Calculated properties

| Compound | Functional | Energy per atom referenced to the P3m1 structure [meV per atom] |
|---|---|---|
| 3C-SiC | PET-OMAD-S (machine-learned potential) | -208.9 |